Simulation summary

Compound & Space group & Case & observed & Method & Remark & Result \\
\hline
lanthanum scandium thallium selenide (LaScTl2Se4) & P2/m, monoclinic & neutral V_Se (next to 1 La, 2 Sc and 3 Tl), 32-atom supercell & - & r2SCAN meta-GGA & - & average outward movement of the atoms coordinating the defect site -0.081 Å; largest displacement magnitude among host-lattice atoms 0.427 Å \\
CdZn4Te5 & Cm & - & - & vdW-DF-cx & - & effective mass of electrons 0.08 m0 \\
ScTi2Ru3 intermetallic & P4/mmm, tetragonal & Au_Ru (next to 6 Ru and 8 Ti), 1 of 12 replaced & - & r2SCAN meta-GGA & - & a-axis lattice constant 3.119 Å; unit cell dimension c 9.416 Å; average distance from the impurity site to the 14 nearest atoms 2.892 Å; lattice volume change on a per-atom basis 1.614 % \\
barium platinum phosphide (Ba4PtP) & - & slab model of the (001) surface, thickness: approx. 10 Å, indexing: ordered cell, substitution: Rh for outermost Pt & - & HSEsol & - & magnetic moment per atom 0.07 μB/atom \\
titanium platinum nickel silicide (Ti2PtNiSi2) & R3m, rhombohedral & neutral V_Si (4-fold site), 24-atom supercell, referenced to the pure elements & - & r2SCAN meta-GGA & - & E_form 3.99 eV \\
ZnTe & Pmmn & (001) surface, 8.6 Å film & ZnTe (F-43m): surface energy = 0.56 J/m² ((110) face, fracture energy, fracture experiments) & BEEF-vdW & doubtful: it includes the strain energy of another functional's geometry & surface formation energy 0.72 J m⁻² \\
yttrium lutetium oxide (YLuO3) & R3c, rhombohedral & - & - & WC & - & effective mass of electrons 0.42 m0 \\
NbMo3 intermetallic & R-3m, rhombohedral & (0001)-oriented surface, 3.7 Å thick layer & - & r2SCAN meta-GGA & - & E_vac − E_F 3.81 eV \\
calcium ruthenium rhodium arsenide (CaRuRhAs2) & I-4m2, tetragonal & (100)-oriented surface, 8.2 Å thick layer & - & r2SCAN meta-GGA & - & surface formation energy 1.27 J m⁻² \\
indium bismuth sulfide (InBiS2) & P2_1/m, monoclinic & (100)-oriented surface, 12.5 Å thick layer & - & r²SCAN+SOC & - & E_vac − E_F 4.69 eV \\
Sr4Ti4O11 & Pmm2 & - & - & r²SCAN+D3(BJ)-ATM & - & DOS near E_F (about ±0.4 eV) 0.242 states/eV per atom; near-E_F spin polarization 27.09 %; maximum local spin moment 0.263 Bohr magnetons \\
thallium indium titanium fluoride (TlInTiF6) & Cm, monoclinic & (010)-oriented surface, 12.1 Å thick layer & - & r²SCAN+rVV10+SOC & doubtful: it includes the strain energy of another functional's geometry & surface formation energy 0.23 J m⁻² \\
PtSSe & P3m1, trigonal & neutral Se_Pt (next to 6 S), 36-atom supercell, referenced to the pure elements & - & r2SCAN meta-GGA & doubtful: it includes the strain energy of another functional's geometry & E_form 2.60 eV \\
(100)-oriented Mn2Sc2CSi2 surface & I4/mmm, tetragonal & 7.5 Å thick layer & - & DFT (PBEsol) & - & magnetic moment per atom 0.23 μB/atom \\
NbMo3Al2C2 & P3m1 & - & - & DFT (PBEsol) & - & DOS near E_F (about ±0.4 eV) 0.513 states/eV per atom \\
GaAl4N3As2 & P1, triclinic & - & - & HSE06 hybrid DFT & - & volume per atom 14.5 Å3/atom \\
SrSiF & C2/m, monoclinic & - & - & GW (G0W0@r²SCAN) & - & calculated electronic band gap 1.12 eV \\
Fe4GaAl3 intermetallic & Pmmm, orthorhombic & Mn_Fe (next to 6 Al and 2 Ga), 1 of 16 replaced & - & MACE-MPA-0 (machine-learned potential) & - & substitutional energy 0.03 eV \\
tin germanide (SnGe2) & Cmcm, orthorhombic & (001)-oriented surface, d_slab = 3.4 Å, hydrogen termination & - & DFT (PBEsol) & - & IP 4.26 eV \\
AgZn2AlO4 & I-42m & Pb substituting for Al, 1 in 4 & - & DFT-LDA & doubtful: it includes the strain energy of another functional's geometry & substitutional energy 6.37 eV \\
VAl5 & P6322 & (10-10) surface, 4.2 Å film & - & HSE06 hybrid DFT & - & calculated electronic band gap 0.00 eV \\
CoIn6Bi2 intermetallic & P-62m, hexagonal & (10-10)-oriented surface, 20.7 Å thick layer & - & r2SCAN meta-GGA & - & average nearest-neighbor distance 2.798 Å; separation of the closest pair of atoms 2.637 Å \\
L12 TiPt3 & Pm-3m & Fe substituting for Pt, 1 in 24 & - & DFT (PBEsol) & - & DOS near E_F (about ±0.4 eV) 0.567 states/eV per atom; near-E_F spin polarization -17.79 %; maximum local spin moment 1.593 Bohr magnetons \\
Bi2PoSe2 & R3m & sheet, 1 layer & - & rVV10 & - & cleaving energy 0.51 J m⁻² \\